Calculated properties

## In6SbBi5 (Pmm2), +2% biaxial strain in the (001) plane, other dimensions held
DFT-PBE results
strain energy per atom: 6.645 meV/atom
half-trace of the in-plane stress tensor (compression negative): 1.672 GPa

## ZrTiO4 (Cmmm), +1.5% uniaxial strain along [001]
DFT-PBE results
strain energy per atom: 2.621 meV/atom
uniaxial stress (tension positive): 4.810 GPa